α-cristobalite SiO2(101) with 4.9 single silanols per nm², band of the C-O stretch of O bonded to C and Hf (mixed with the rock of CH3 bonded to C; the lower in wavenumber of 2 such; 2 modes per cell) at the reacting site after the step O-H* + Hf(OiPr)4 → O-Hf(OiPr)3* + iPrOH, 1.6 nm² cell by DFT-PBEsol (remark: another conformer than in r2SCAN+rVV10; the product may have lower forms) → mean length of the bonds involved in the stretch 1.421 angstrom